Compound & Space group & Case & Theory & Result \\
\hline
MgBeSe2 & I-42d & Be vacancy & r²SCAN with HSE06 band edges & (2−/−) charge transition level above the VBM 1.88 eV; (2−/−) charge transition level below the CBM 1.77 eV \\
Pd$_{3}$Ca$_{2}$Ge (0001) & R-3m & terminated by half a layer of Ge, with Ca beneath & DFT-r2SCAN & outward shift δz of outer Ge atoms with respect to mid-slab -0.22 Å \\